| Crystal | Symmetry | Theory | Energy of formation [eV/atom] |
|---|---|---|---|
| Rh21B6Sn2 | Fm-3m | r²SCAN | -0.29 |